Calculated properties

Compound; Symmetry; Functional; Remark; E_form [eV atom⁻¹]
tetragonal LaOsSi3; I4mm; PBEsol; -; -0.70
trigonal SrCaS2O8; P-3m1; PBEsol; -; -2.28
tetragonal MgZnO2; P4/mmm; PBEsol; -; -2.08
monoclinic W3MoS7O; Pm; r2SCAN; doubtful: it includes the strain energy of another functional's geometry; -1.02